r²SCAN+rVV10 gives PdZrSe₂S₂ in #166 (NM calculation) a formation energy from the elements of -1.03 eV/atom. r²SCAN predicts that Ti₃O₄(OH)₄ in #5 has a formation energy from the elements of -2.35 eV/atom. r²SCAN gives La₅ThIn₂ in #139 a formation energy from the elements of -0.34 eV/atom. r²SCAN+rVV10 predicts that LiGeBO₄ in #148 has a formation energy from the elements of -2.19 eV/atom. r²SCAN+rVV10 gives KSrGaH6 in F-43m a formation energy from the elements of -0.15 eV/atom. r²SCAN+rVV10 predicts that Ba(SeH)₂ in #19 has a formation energy from the elements of -0.96 eV/atom. r²SCAN predicts that PtThSe in #129 has a formation energy from the elements of -1.65 eV/atom. r²SCAN gives CdHSeF in #184 a formation energy from the elements of -1.13 eV/atom. r²SCAN predicts that MgNiSn in #216 has a formation energy from the elements of -0.25 eV/atom. r²SCAN+rVV10 predicts that Li2HfI6 in P-31m has a formation energy from the elements of -1.14 eV/atom. r²SCAN gives Te₄S in #154 a formation energy from the elements of 0.02 eV/atom. In the lab, BiCuS2 (Pnma) shows a formation enthalpy of -138.2 kJ/mol (298 K, EMF). r²SCAN gives BiCuS₂ in #36 a formation energy from the elements of -0.34 eV/atom. r²SCAN gives LiYS₂ in #166 a formation energy from the elements of -2.12 eV/atom. r²SCAN gives K₂Rh₄P₃ in #139 a formation energy from the elements of -0.74 eV/atom. r²SCAN predicts that BaMo₂N₄ in #97 has a formation energy from the elements of -0.54 eV/atom. r²SCAN+rVV10 predicts that Li₃CuNb₄O₈ in #194 has a formation energy from the elements of -2.39 eV/atom.